When SrCoCuGe2 in I-4m2, tetragonal is calculated with vdW-DF-cx, the net magnetic moment is 0.12 μB per atom.

We ran vdW-DF-cx on V2Ir5Mn in Amm2, orthorhombic (cell parameters taken from Ta2Ir5Mn) and found that its net magnetic moment is 0.27 μB per atom.